DFT results

Compound & Space group & Theory & Atomic volume [Å3/atom] \\
\hline
Al$_6$P$_5$As & Pmm2, no. 25 & GFN1-xTB (tight binding) & 21.4 \\